The reaction F* + Hf(NMe2)4 → NMe2* + HfF(NMe2)3 (Hf(NMe2)4 = tetrakis(dimethylamido)hafnium) on TiN(111) slab with F adatoms filling all the positions that would continue the N sublattice (0.93 nm² cell) was studied in RPBE//r2SCAN+rVV10 (remark: not checked against measurements; the product isn't quite the equation's), where its overall reaction energy, separated reactants to separated products equals 1.04 eV.

Within transition-state theory on optB88-vdW//r2SCAN+rVV10, the reaction [C4H9S]* + SiH3(NiPr2) → NiPr2* + [C4H9S]SiH3 (SiH3(NiPr2) = (diisopropylamino)silane) at a full inhibitor layer of butanethiol (bound by BuSH → C4H9S* + ½ H2; 6.1 per nm²) on W(110) (clean surface) (1.48 nm² cell, gas at 10 Pa) (remark: not checked against measurements; from a constrained structure, not a true saddle; the final products' energy is unknown; with estimated vibrations) is found to have a log10(r<sub>net</sub> / s⁻¹) per site at 150 °C, competing reactions neglected of -94.9, a log10(r<sub>net</sub> / s⁻¹) per site at 250 °C, competing reactions neglected of -77.1 and a log10(r<sub>net</sub> / s⁻¹) per site at 350 °C, competing reactions neglected of -65.0.

Within rev-vdW-DF2//r2SCAN+rVV10, the reaction Ru(PhEt)(Et-chd) → Ru(PhEt)* + Et-chd (Ru(PhEt)(Et-chd) = (1-ethyl-1,4-cyclohexadiene)(ethylbenzene)ruthenium) on amorphous SiO<sub>2</sub> surface with a Si-CH<sub>3</sub> density of 4.1 nm⁻² (1.45 nm² cell) (remark: not checked against measurements; may include the release of crowding strain; one patch of a glass that a learned potential made; the slab may have a lower form) is found to have an overall reaction energy, separated reactants to separated products of 2.70 eV.

Within optB88-vdW//r2SCAN+rVV10, the reaction O-H* + HfCpCl3 → O-Hf(C5H5)Cl2* + HCl (HfCpCl3 = trichloro(cyclopentadienyl)hafnium) at a full inhibitor layer of aniline (bound by aniline + OH* → C6H6N* + H2O; 4.2 per nm²), less one molecule per cell, on amorphous HfO<sub>2</sub> with 6.7 OH/nm² (1.19 nm² cell) (remark: not checked against measurements; from a constrained structure, not a true saddle; one patch of a glass that a learned potential made; the true top may be higher) is found to have an E<sub>TS</sub> relative to the separated reactants of 0.08 eV, an E<sub>TS</sub> − E<sub>IS</sub>, with the adsorbed state as initial state (IS) of 1.03 eV and a shift of the transition-state energy by the inhibitor, inhibited less uninhibited surface, each at its best site of 1.27 eV.

The reaction [C6H6N]* + Ru(acac)2(CO)2 → acac* + [C6H6N]Ru(acac)(CO)2 (Ru(acac)2(CO)2 = bis(acetylacetonato)dicarbonylruthenium) at a full inhibitor layer of aniline (bound by aniline → C6H6N* + ½ H2; 5.4 per nm²) on Cu(111) (clean surface) (1.48 nm² cell, gas at 10 Pa) was studied in transition-state theory on rev-vdW-DF2//r2SCAN+rVV10 (remark: not checked against measurements; a surface atom is drawn up, over an unknown barrier; from a constrained structure, not a true saddle; the final products' energy is unknown; with estimated vibrations), where its log10(r<sub>net</sub> / s⁻¹) per site at 150 °C, competing reactions neglected equals -32.8, its log10(r<sub>net</sub> / s⁻¹) per site at 250 °C, competing reactions neglected equals -27.0 and its log10(r<sub>net</sub> / s⁻¹) per site at 350 °C, competing reactions neglected equals -22.9.

The reaction RuO4 → RuO3* + O* on bare Ru(10-10) (0.92 nm² cell, gas at 10 Pa) was studied in transition-state theory on r2SCAN+rVV10 (remark: this method missed its lab check on sticking probabilities; a bond of the adsorbed molecule is much longer than in the gas; a higher saddle may lie on the way; other bonds change too; r2SCAN+rVV10's magnetism here may be an artefact), where its Arrhenius activation energy referenced to the adsorbed state at 250 °C equals 0.60 eV, its log10 of the attempt frequency for reaction from the adsorbed state in s⁻¹ at 250 °C equals 13.1, its log10 of the rate constant from the adsorbed state in s⁻¹ at 250 °C equals 7.4 and its log10 of the forward rate per site in s⁻¹ at 250 °C, ignoring the reverse reaction equals 4.3.